DFT results

[PET-MAD-S 1.6 (machine-learned potential)] Ti3MoCN3 (R3m): average volume per atom = 9.8 A^3/atom
[r2SCAN] rock salt zirconium monocarbide (Fm-3m), -1.5% biaxial strain in the (110) plane: density ρ = 6.704 g/cm³, mean NN distance = 2.320 angstrom, d_min(C–first shell) = 2.320 angstrom, longest C–neighbour distance in the first coordination sphere = 2.348 angstrom, strain perpendicular to the (110) plane = 0.798 %; vs expt.: unstrained ZrC (Fm-3m): density = 6.51 g/cm³
[PET-OMat-S+D3(BJ) (machine-learned potential)] Sb2 Se2 Te1 (R3m), -1% uniaxial strain along [0001]: strain energy per atom = 0.247 meV/atom, longitudinal stress in uniaxial tension (+) or compression (−) = -0.274 GPa
[r²SCAN+SOC] Ti2As2TeSe (Imm2): N(E) within ~0.4 eV of E_F = 0.197 states/eV per atom
[r2SCAN] tantalum phosphide (TaP) (I41md), +1.6% biaxial strain in the (001) plane, other dimensions held: mean NN distance = 2.546 angstrom, d_min(P–first shell) = 2.546 angstrom, longest P–neighbour distance in the first coordination sphere = 2.567 angstrom
[r²SCAN+D3(BJ)-ATM] NaLiH4O2BrI (Pm): orientationally averaged electronic relative permittivity ε_r,∞ = 2.799, orientationally averaged refractive index in the long-wavelength limit = 1.673
[PBEsol] Hg2 Mg2 S3 Se1 (R3m), -1% biaxial strain in the (11-20) plane: lowest zone-centre optic mode frequency (negative when imaginary) = 18.85 cm^-1
[PBEsol] α-germanium monotelluride (R3m), +0.5% biaxial strain in the (0001) plane (remark: doubtful: two programs disagree under PBEsol): average lattice thermal conductivity at 300 K = 4.005 W m⁻¹ K⁻¹, κ_lat ⊥ c at 300 K = 4.335 W m⁻¹ K⁻¹, isotopically pure lattice thermal conductivity κ_pure at 300 K, averaged over x, y and z = 4.103 W m⁻¹ K⁻¹; vs expt.: GeTe (rhombohedral, R3m): thermal conductivity = 8 W/(m K) (300 K, total, p-type with high carrier concentration); unstrained GeTe (R3m): thermal conductivity = 4.4 W/(m K)
[rigid-ion Morse (force field)] CaTi2O5 (C2): average volume per atom = 12.4 A^3/atom
[r2SCAN] Mg2 S1 Se3 Zn2 (P3m1): lattice constant a = 4.050 angstrom, unit-cell parameter c = 13.31 angstrom, density ρ = 3.937 g/cm³, mean NN distance = 2.459 angstrom, d_min(S–first shell) = 2.434 angstrom, longest S–neighbour distance in the first coordination sphere = 2.456 angstrom
[PBEsol] B2 Ba1 Mg1 O5 (C2): average volume per atom = 12.9 A^3/atom
[r2SCAN] Ca1 O3 Ta1 (P4/mbm): formation enthalpy = -3.06 eV/atom
[PBEsol] ordered AlAs0.25Sb0.75 (I-42m): bulk modulus = 58 GPa
[r2SCAN] Ag2 Cu1 Pt3 (P-3m1), +1% uniaxial strain along [11-20] (remark: without LO-TO splitting): top zone-centre optical mode = 237 cm^-1
[LAK] Ba1 Cu2 Ge1 S3 Se1 (P1): calculated direct gap E_g,dir = 1.168 eV
[AM05] Au2 Bi2 Cs3 K1 (Pm): formation enthalpy = -0.38 eV/atom
[PBEsol] Hg1 K1 Na1 Te1 (F-43m): total (electronic + ionic) dielectric constant = 18.2
[rVV10] S3 Se1 Te2 Ti3 (P31m): average volume per atom = 23.1 A^3/atom
[MACE-MPA-0 (machine-learned potential)] O5 Sc2 Sr2 (C2/m): arithmetic mean of the Voigt and Reuss shear moduli = 45.97 GPa, modulus of elasticity (Hill average) = 116.8 GPa, Poisson's ratio (Voigt–Reuss–Hill average) = 0.270, longitudinal wave velocity of the polycrystalline aggregate = 5.907 km s⁻¹, transverse acoustic velocity v_T in polycrystalline form = 3.316 km s⁻¹, θ_D from elastic constants = 443.2 K
[MS1] Cu1 Li1 Mg1 Se4 Sn1 (I-4): CBM effective mass = 0.16 m0
[PBEsol] Ge1 Mg4 O8 Sn1 (F-43m): transverse acoustic velocity v_T in polycrystalline form = 4.142 km s⁻¹, θ_D from elastic constants = 623.7 K
[PBEsol] Mg1 Sn1 Te4 Zn2 (I-4): lowest zone-centre optic mode frequency (negative when imaginary) = 29.82 cm^-1, orientationally averaged electronic relative permittivity ε_r,∞ = 9.804, orientationally averaged refractive index in the long-wavelength limit = 3.131
[N12] C1 Si5 (Cm): average volume per atom = 15.9 A^3/atom
[MS1] Fe4 Hf1 Pd1 (F-43m): formation enthalpy = -0.23 eV/atom
[r2SCAN] TiCu2Al (P4/mmm): ρλ perpendicular to the c-axis = 11.71 10⁻¹⁶ Ω m², (ρλ)_c = 5.608 10⁻¹⁶ Ω m²
[LDA] Ag2CdGeSe2Te2 (C2): average volume per atom = 27.5 A^3/atom
[HISS] C2 Ge1 Sn1 Ta2 (I-4m2) (remark: without LO-TO splitting): top zone-centre optical mode = 733 cm^-1
[LDA] Au1 La1 Sb1 (P63mc): formation enthalpy = -0.93 eV/atom
[HISS] Cu1 F6 Mg1 Na1 (P312): average volume per atom = 12.4 A^3/atom
[HSE06] Hf2 Pt9 Ti1 (P-3m1), -2.25% biaxial strain in the (0001) plane: calculated VBM–CBM gap = 0.00 eV
[r2SCAN] Hf1 Mn1 Ni1 Ti1 (P4mm) (remark: without LO-TO splitting): top zone-centre optical mode = 317 cm^-1
[PET-OMat-S (machine-learned potential)] Al2 Se2 Te1 (I41md): lowest zone-centre optic mode frequency (negative when imaginary) = 39.57 cm^-1, average lattice thermal conductivity at 300 K = 2.302 W m⁻¹ K⁻¹, κ_lat ⊥ c at 300 K = 2.164 W m⁻¹ K⁻¹, lattice thermal conductivity κ_L along c at 300 K = 2.577 W m⁻¹ K⁻¹, isotopically pure lattice thermal conductivity κ_pure at 300 K, averaged over x, y and z = 2.337 W m⁻¹ K⁻¹